DFT results

Compound; System; Functional; Remark; ¹⁸¹Ta isotropic hyperfine constant a [MHz]
monoclinic ZrO2; (Ta_Zr + Ge_Zr) complex, charge 0, spin 1/2, about C1 symmetry, nucleus: Ta with 7 O at 1.96 to 2.25 Å, part of the defect, 3.89 Å from the atom with the most spin; PBEsol on HSE06 geometries; "transition-metal guests' couplings missed their lab check; this charge is never the stable one; the PAW potential made test molecules' isotropic parts too large; the isotropic part lacks core polarization"; -11.0